First-principles data

Within DFT (r2SCAN), In1 Mg1 Zn17 (R3m) is found to have a states at the Fermi level per eV per atom of its element (Zn 3d) of 0.008, a states at the Fermi level per eV per atom of its element (In 5s) of 0.15 and a states at the Fermi level per eV per atom of its element (In 5p) of 0.48.

ordered LaBr0.5Cl2.5 (Pm) was studied in hybrid DFT (HSE06), where its calculated least direct gap equals 5.42 eV, its calculated band gap with spin-orbit coupling equals 5.34 eV and its calculated least direct gap with spin-orbit coupling equals 5.34 eV.

Within DFT (r2SCAN), At1 Bi1 O6 Ra1 (P312) is found to have an energy above hull of 35 meV/atom, a density of 7.32 g/cm³ and a formation energy with spin-orbit coupling of -1.119 eV/atom.

Within DFT (r2SCAN), Ag4 Ir1 Y5 (P4/mmm) is found to have a colour CIELAB (L*) of 70, a colour CIELAB (a*) of 7, a colour CIELAB (b*) of 7 and a colour CIELAB (C*) of 10.

Within DFT (r2SCAN), Cu1 Ga4 La1 (Cmcm) is found to have a calculated band gap of 0.00 eV.

Within r²SCAN+U+rVV10, Cd1 Cl2 Cu2 O8 Te3 (P2/c) is found to have a sizes of spin moments (with spin-orbit coupling, Cu) of 0.70 μB.

Within DFT (r2SCAN), Ca2Cu3Zn2 (C2/m) is found to have a unscreened plasma energy of free electrons of 5.52 eV, a least unscreened plasma energy over polarisations of 3.59 eV, a lowest plasmon of 11.03 eV, a plasmonic quality −ε1/ε2 at 633 nm of 1.4, a sunlight absorbed by an opaque piece of 29 % and a daylight through a 10 nm film of 47 %.

Pd6 Pt1 Zn1 (P4/mmm) was studied in DFT (r2SCAN), where its volume equals 14.8 Å³ per atom.

Ge3 Pd4 Sr2 Zn1 (P-4m2) was studied in DFT (r2SCAN), where its shear modulus equals 25.6 GPa, its Young's modulus equals 70.3 GPa, its Poisson ratio equals 0.37, its density equals 7.45 g/cm³, its hydrostatic bulk modulus equals 92.6 GPa and its universal anisotropy index equals 1.4.

Ga1 Ni2 Sc2 (Immm) was studied in DFT (r2SCAN), where its shear modulus equals 43.1 GPa, its Young's modulus equals 115 GPa, its Poisson ratio equals 0.34, its density equals 5.84 g/cm³, its hydrostatic bulk modulus equals 119 GPa and its universal anisotropy index equals 1.7.

Ge2 In3 Mg3 Ni1 (P-62m) was studied in DFT (r2SCAN), where its field gradient Vzz (Mg) equals -0.60 ×10²¹ V/m², its field gradient's asymmetry (Mg) equals 0.24, its quadrupole coupling size (Mg) equals 2.90 MHz, its highest NQR line (Mg) equals 0.861 MHz, its field gradient Vzz (Ni) equals 2.72 ×10²¹ V/m² and its field gradient's asymmetry (Ni) equals 0.00.

Within DFT (r2SCAN), Al4 Mn3 Ni1 (P4/mmm) is found to have a calculated band gap of 0.00 eV.

Within r²SCAN shifted to the HSE06 gap, Cl6 Li2 Na1 Rh1 (R3) is found to have a refractive index at long wavelengths of 1.89, an electronic permittivity of 3.56, a refractive index at 589 nm of 1.95, a birefringence at long wavelengths of 0.005, a birefringence at 589 nm of 0.008 and a Abbe number of 19.

Within DFT (r2SCAN), Ir7 Zr1 (Fm-3m) is found to have a field gradient Vzz (Zr) of 0.00 ×10²¹ V/m².

Within DFT (r2SCAN), Fe1 Ge2 Nb1 (P4/nmm) is found to have an elastic constant (C11) of 248 GPa, an elastic constant (C12) of 140 GPa, an elastic constant (C13) of 98.4 GPa, an elastic constant (C33) of 233 GPa, an elastic constant (C44) of 92.9 GPa and an elastic constant (C66) of 139 GPa.

Within DFT (r2SCAN), Ti5Sn3As (P63/mcm) is found to have a nearest neighbours (Ti–As) of 2.56 Å, a nearest neighbours (Ti–Ti) of 2.79 Å and a nearest neighbours (Ti–Sn) of 2.81 Å.